Calculated properties

trigonal In<sub>3</sub>PSTe [No. 156]; DFT-PBEsol; direction-averaged Drude plasma frequency: 5.921 eV; free-carrier plasma energy in the ab plane: 5.891 eV; bare c-axis plasma frequency ω<sub>p</sub>,c: 5.979 eV; direction-averaged ρλ: 15.16 10⁻¹⁶ Ω m²; basal-plane resistivity scaling figure of merit (ρ<sub>0λ</sub>): 15.30 10⁻¹⁶ Ω m²; ρ × λ parallel to the c axis: 14.89 10⁻¹⁶ Ω m²
LaZnAl [C2/m]; DFT-r2SCAN (remark: doubtful); direction-averaged Drude plasma frequency: 3.398 eV
trigonal Al<sub>2</sub>GaN<sub>2</sub>P [No. 156], ε_[11-20] = -0.75%, uniaxial; DFT-r2SCAN (remark: doubtful); direction-averaged Drude plasma frequency: 1.623 eV
Zr3InC [Pm-3m]; DFT-PBEsol; direction-averaged Drude plasma frequency: 3.215 eV; direction-averaged ρλ: 18.56 10⁻¹⁶ Ω m²; ν<sub>H</sub>: 0.260; longitudinal sound velocity v<sub>l</sub> (polycrystalline): 5.938 km/s; polycrystalline shear wave velocity: 3.382 km/s; elastic Debye temperature θ<sub>D</sub>: 422.8 K
TaZnSi2 [P4/mmm]; DFT-PBEsol; direction-averaged Drude plasma frequency: 7.127 eV; free-carrier plasma energy in the ab plane: 6.828 eV; bare c-axis plasma frequency ω<sub>p</sub>,c: 7.692 eV; direction-averaged ρλ: 7.198 10⁻¹⁶ Ω m²; basal-plane resistivity scaling figure of merit (ρ<sub>0λ</sub>): 7.781 10⁻¹⁶ Ω m²; ρ × λ parallel to the c axis: 6.261 10⁻¹⁶ Ω m²
rhombohedral Cu<sub>3</sub>S<sub>2</sub> (copper sulfide) [No. 155], fixed Pd<sub>3</sub>S<sub>2</sub> cell; DFT-r2SCAN; direction-averaged Drude plasma frequency: 2.521 eV; free-carrier plasma energy in the ab plane: 2.700 eV; bare c-axis plasma frequency ω<sub>p</sub>,c: 2.116 eV; direction-averaged ρλ: 13.55 10⁻¹⁶ Ω m²; basal-plane resistivity scaling figure of merit (ρ<sub>0λ</sub>): 11.63 10⁻¹⁶ Ω m²; ρ × λ parallel to the c axis: 20.21 10⁻¹⁶ Ω m²
monoclinic AgAl<sub>5</sub> intermetallic [No. 12]; DFT (LDA) (remark: doubtful); direction-averaged Drude plasma frequency: 9.304 eV; direction-averaged ρλ: 6.950 10⁻¹⁶ Ω m²
tetragonal ordered PdIn<sub>0.5</sub>Ga<sub>0.5</sub> [No. 123]; DFT-r2SCAN; direction-averaged Drude plasma frequency: 7.327 eV; free-carrier plasma energy in the ab plane: 7.603 eV; direction-averaged ρλ: 9.293 10⁻¹⁶ Ω m²; basal-plane resistivity scaling figure of merit (ρ<sub>0λ</sub>): 8.509 10⁻¹⁶ Ω m²; ρ × λ parallel to the c axis: 11.39 10⁻¹⁶ Ω m²
orthorhombic SrZn<sub>2</sub> intermetallic [No. 74], fixed SrAl<sub>2</sub> cell; DFT-PBEsol (remark: doubtful); direction-averaged Drude plasma frequency: 3.599 eV
cubic MgScRh<sub>4</sub> intermetallic [No. 216]; DFT-PBEsol; direction-averaged Drude plasma frequency: 4.504 eV; direction-averaged ρλ: 11.20 10⁻¹⁶ Ω m²; ν<sub>H</sub>: 0.305; longitudinal sound velocity v<sub>l</sub> (polycrystalline): 5.882 km/s; polycrystalline shear wave velocity: 3.116 km/s; elastic Debye temperature θ<sub>D</sub>: 413.7 K
trigonal Cu<sub>2</sub>GeSc<sub>2</sub>Sn [No. 156]; DFT-r2SCAN (remark: doubtful); direction-averaged Drude plasma frequency: 1.884 eV; bare c-axis plasma frequency ω<sub>p</sub>,c: 1.213 eV; ρ × λ parallel to the c axis: 122.2 10⁻¹⁶ Ω m²
hexagonal CaRh<sub>3</sub>Ga<sub>2</sub> intermetallic [No. 191]; DFT-r2SCAN; direction-averaged Drude plasma frequency: 5.299 eV; free-carrier plasma energy in the ab plane: 3.429 eV; bare c-axis plasma frequency ω<sub>p</sub>,c: 7.793 eV; direction-averaged ρλ: 12.03 10⁻¹⁶ Ω m²; basal-plane resistivity scaling figure of merit (ρ<sub>0λ</sub>): 22.92 10⁻¹⁶ Ω m²; ρ × λ parallel to the c axis: 6.168 10⁻¹⁶ Ω m²
cubic NbIrCu<sub>4</sub> intermetallic [No. 216]; DFT-PBEsol (remark: doubtful: two programs disagree under PBEsol); direction-averaged Drude plasma frequency: 2.166 eV
tetragonal ZrVRu<sub>2</sub> intermetallic [No. 123]; DFT-r2SCAN (remark: doubtful); direction-averaged Drude plasma frequency: 4.307 eV; free-carrier plasma energy in the ab plane: 4.205 eV; bare c-axis plasma frequency ω<sub>p</sub>,c: 4.504 eV
trigonal Ag<sub>2</sub>AuSn<sub>2</sub> intermetallic [No. 156]; DFT-PBEsol; direction-averaged Drude plasma frequency: 6.287 eV; free-carrier plasma energy in the ab plane: 6.833 eV; bare c-axis plasma frequency ω<sub>p</sub>,c: 5.021 eV; direction-averaged ρλ: 12.78 10⁻¹⁶ Ω m²; basal-plane resistivity scaling figure of merit (ρ<sub>0λ</sub>): 11.11 10⁻¹⁶ Ω m²; ρ × λ parallel to the c axis: 18.25 10⁻¹⁶ Ω m²
hexagonal YIr intermetallic [No. 194]; DFT-r2SCAN (remark: doubtful: two programs disagree under PBEsol); direction-averaged Drude plasma frequency: 4.755 eV
tetragonal Y<sub>3</sub>Ir<sub>2</sub>Zn intermetallic [No. 123]; DFT-r2SCAN (remark: doubtful: the k-mesh, or the interpolation on it, may be too coarse); direction-averaged Drude plasma frequency: 4.986 eV; free-carrier plasma energy in the ab plane: 5.500 eV; bare c-axis plasma frequency ω<sub>p</sub>,c: 3.755 eV
cubic Ba<sub>3</sub>InO (barium indium oxide) [No. 221]; DFT-PBEsol; direction-averaged Drude plasma frequency: 3.327 eV; direction-averaged ρλ: 15.95 10⁻¹⁶ Ω m²; ν<sub>H</sub>: 0.292; longitudinal sound velocity v<sub>l</sub> (polycrystalline): 3.245 km/s; polycrystalline shear wave velocity: 1.758 km/s; elastic Debye temperature θ<sub>D</sub>: 184.3 K
trigonal La<sub>3</sub>STe<sub>2</sub> [No. 164], P = 4 GPa; DFT-r2SCAN (remark: doubtful: two programs disagree under PBEsol); direction-averaged Drude plasma frequency: 3.922 eV; bare c-axis plasma frequency ω<sub>p</sub>,c: 4.218 eV
Sn3Te [P4/mmm]; DFT-r2SCAN; direction-averaged Drude plasma frequency: 6.548 eV; free-carrier plasma energy in the ab plane: 6.371 eV; bare c-axis plasma frequency ω<sub>p</sub>,c: 6.888 eV; direction-averaged ρλ: 14.11 10⁻¹⁶ Ω m²; basal-plane resistivity scaling figure of merit (ρ<sub>0λ</sub>): 14.91 10⁻¹⁶ Ω m²; ρ × λ parallel to the c axis: 12.74 10⁻¹⁶ Ω m²
Ru2Ni [C2/c]; DFT-r2SCAN (remark: doubtful); direction-averaged Drude plasma frequency: 3.905 eV
tetragonal Y<sub>2</sub>RuZn<sub>2</sub> intermetallic [No. 139]; DFT-r2SCAN; direction-averaged Drude plasma frequency: 4.614 eV; free-carrier plasma energy in the ab plane: 4.032 eV; bare c-axis plasma frequency ω<sub>p</sub>,c: 5.601 eV; direction-averaged ρλ: 17.03 10⁻¹⁶ Ω m²; basal-plane resistivity scaling figure of merit (ρ<sub>0λ</sub>): 24.34 10⁻¹⁶ Ω m²; ρ × λ parallel to the c axis: 10.64 10⁻¹⁶ Ω m²
cubic LaAgCu<sub>4</sub> intermetallic [No. 216]; DFT-PBEsol; direction-averaged Drude plasma frequency: 3.541 eV; direction-averaged ρλ: 18.48 10⁻¹⁶ Ω m²; ν<sub>H</sub>: 0.348; longitudinal sound velocity v<sub>l</sub> (polycrystalline): 4.272 km/s; polycrystalline shear wave velocity: 2.062 km/s; elastic Debye temperature θ<sub>D</sub>: 277.0 K
BaIn2 [Imma]; DFT-r2SCAN; direction-averaged Drude plasma frequency: 2.116 eV; direction-averaged ρλ: 66.61 10⁻¹⁶ Ω m²
CaZnGe [P4/nmm], on the lattice of CaZnSn; DFT-r2SCAN (remark: doubtful); direction-averaged Drude plasma frequency: 2.045 eV; free-carrier plasma energy in the ab plane: 2.456 eV; bare c-axis plasma frequency ω<sub>p</sub>,c: 0.688 eV; ρ × λ parallel to the c axis: 481.1 10⁻¹⁶ Ω m²
Ca2Mg3Pd [R-3m]; DFT-PBEsol; direction-averaged Drude plasma frequency: 4.915 eV; free-carrier plasma energy in the ab plane: 4.896 eV; bare c-axis plasma frequency ω<sub>p</sub>,c: 4.954 eV; direction-averaged ρλ: 14.23 10⁻¹⁶ Ω m²; basal-plane resistivity scaling figure of merit (ρ<sub>0λ</sub>): 14.10 10⁻¹⁶ Ω m²; ρ × λ parallel to the c axis: 14.51 10⁻¹⁶ Ω m²
monoclinic LaCoAl intermetallic [No. 12]; DFT-r2SCAN (remark: doubtful); direction-averaged Drude plasma frequency: 2.764 eV
cubic Y<sub>3</sub>InN (yttrium indium nitride) [No. 221]; DFT-PBEsol; direction-averaged Drude plasma frequency: 3.159 eV; direction-averaged ρλ: 22.76 10⁻¹⁶ Ω m²; ν<sub>H</sub>: 0.202; longitudinal sound velocity v<sub>l</sub> (polycrystalline): 5.554 km/s; polycrystalline shear wave velocity: 3.393 km/s; elastic Debye temperature θ<sub>D</sub>: 400.6 K
MgNbCu4 [F-43m]; DFT-PBEsol; direction-averaged Drude plasma frequency: 3.296 eV; direction-averaged ρλ: 13.22 10⁻¹⁶ Ω m²; ν<sub>H</sub>: 0.307; longitudinal sound velocity v<sub>l</sub> (polycrystalline): 5.518 km/s; polycrystalline shear wave velocity: 2.910 km/s; elastic Debye temperature θ<sub>D</sub>: 407.0 K
hexagonal LaScIn<sub>4</sub> intermetallic [No. 191]; DFT-r2SCAN; direction-averaged Drude plasma frequency: 2.989 eV; free-carrier plasma energy in the ab plane: 3.092 eV; direction-averaged ρλ: 26.02 10⁻¹⁶ Ω m²; basal-plane resistivity scaling figure of merit (ρ<sub>0λ</sub>): 27.32 10⁻¹⁶ Ω m²; ρ × λ parallel to the c axis: 23.77 10⁻¹⁶ Ω m²
Al2Ni3As [R-3m], on the lattice of Mg2Ni3As; DFT-r2SCAN; direction-averaged Drude plasma frequency: 4.282 eV; free-carrier plasma energy in the ab plane: 3.572 eV; bare c-axis plasma frequency ω<sub>p</sub>,c: 5.431 eV; direction-averaged ρλ: 14.28 10⁻¹⁶ Ω m²; basal-plane resistivity scaling figure of merit (ρ<sub>0λ</sub>): 17.33 10⁻¹⁶ Ω m²; ρ × λ parallel to the c axis: 10.55 10⁻¹⁶ Ω m²
InGaTe2 [P4/mmm], at 1.5 GPa; DFT-PBEsol; direction-averaged Drude plasma frequency: 6.265 eV; free-carrier plasma energy in the ab plane: 6.200 eV; bare c-axis plasma frequency ω<sub>p</sub>,c: 6.393 eV; direction-averaged ρλ: 12.74 10⁻¹⁶ Ω m²; basal-plane resistivity scaling figure of merit (ρ<sub>0λ</sub>): 12.96 10⁻¹⁶ Ω m²; ρ × λ parallel to the c axis: 12.32 10⁻¹⁶ Ω m²